DFT results

- slab model of the orthorhombic Pca21 Hf0.5Zr0.5O2 (001) surface (free-standing, 6 cation layers), polar axis c, Hf and Zr in alternate planes, 1×2 cell, with 2 × (OH⁻ added on the positive face and H⁺ added on the negative face), doped with 1 N for O and 1 F for O per 53 Å² cell, dopants in the outermost cation layer at the polarization's negative face: r2SCAN+rVV10 (remark: not checked against measurements) mean cation-only coordination number of F 1, average F bond length 2.070 Å, mean net atomic charge of F from Bader analysis -0.79 e, mean number of cations bound to NH2 2, mean bond length of NH2 2.31 Å, mean Bader charge of NH2 -0.64 e